Computed values

Q: What does r²SCAN+rVV10 give for orthorhombic CsAgNpS3 (Cmcm)?
A: The bulk modulus B is 37 GPa.

Task: estimate the r²SCAN result for cubic Cu2TiAl (Fm-3m).
Answer: formation energy per atom -0.34 eV atom⁻¹

Q: What does time-dependent r²SCAN give for UNbC2 (R-3m)?
A: The TDDFT principal electron energy-loss peak position is 26.4 eV.

Task: estimate the r²SCAN result for Sc4MgAg3 (Pmmm).
Answer: computed VBM–CBM gap 0.00 eV

Q: What does r²SCAN give for rhombohedral Ti3ON (R3c)?
A: The magnetic moment is 0.00 μB per atom.

Task: estimate the r²SCAN result for TiV2Mn (Immm).
Answer: plasma frequency anisotropy ω_p,mid/ω_p,max along the principal axes 0.82, solar absorptance α_s (flat surface) 38 %, light transmittance τ_v of a layer of thickness 200 nm under daylight illumination 0.00 %, plasmonic figure of merit −ε′/ε″ at 555 nm 0.00, R(555 nm) 59 % and ΔR between polarizations at 555 nm 4 points

Q: What does r²SCAN give for tetragonal Pd14GaSi (P4/mmm)?
A: The magnetic moment is 0.00 μB per atom.

Q: What does G0W0@r²SCAN give for trigonal TiAl4C4 (P-3m1)?
A: The τ_e at 2 eV (G₀W₀) is 3.6 fs, the G0W0 electron inelastic mean free path at 2 eV is 0.4 nm, the G0W0 electron inelastic mean free path at 5 eV is 1.5 nm, the G0W0 quasiparticle lifetime of holes 2 eV below the Fermi level is 3.7 fs and the G0W0 hole inelastic mean free path at 2 eV is 1.6 nm.

Task: estimate the r²SCAN result for Zr4NbC5 (C2/m).
Answer: density 6.80 g/cc, ΔE vs. competing phases 1 meV/atom, cohesive energy per atom 7.67 eV atom⁻¹ and density of states at the Fermi energy 0.20 per eV per atom

Task: estimate the r²SCAN result for triclinic InWO4 (P-1).
Answer: computed smallest direct gap 0.87 eV

Q: What does AMSET without the carriers' screening of phonons (r²SCAN's bands fitted to HSE06's, with spin-orbit coupling) give for Cu2InGaO4 (P-3m1)?
A: The relative contribution of polar optical phonons to hole scattering in the pure crystal at 600 K is 93 %, the AMSET peak σS² along the most favorable axis divided by σS² along the least favorable axis at equal p-type doping and 600 K is 8.3, the peak thermoelectric power factor (PF) for holes along the most favorable axis calculated with AMSET at 600 K is 19.9 μW/(cm K²), the hole conductivity σ_p from AMSET (10¹⁹ holes/cm³, 600 K) is 3 S/cm and the hole mobility at p = 10¹⁹ cm⁻³ and 600 K (AMSET) is 2 cm²/Vs.

Task: estimate the r²SCAN result for the (110) surface of KScGe2O6 (C2/c).
Answer: specific surface energy 0.85 J/m2